Task: estimate the r2SCAN result for an O atom (bonded to 1 In, 1 Ga and 1 Zn; 3.59 Å from the defect) at an O vacancy (charge +2; the missing O was bonded to 1 In, 1 Ga and 1 Zn; nearest metals Ga at 1.8 Å, Zn at 1.8 Å, In at 2.2 Å, Zn at 2.8 Å and Zn at 3.3 Å) in amorphous InGaZnO4 of low density (5.53 g/cm³) (remark: not checked against measurements; a learned potential made the glass; without the cell's charged background, about 0.2 eV higher per unit of positive charge; with the core hole its sign may differ).
Answer: O 1s XPS binding energy shift (initial-state approximation) referenced to the mean of all O sites in the defect-free film -0.33 eV and O 1s BE shift (initial state only, same atom, defective minus pristine) -0.15 eV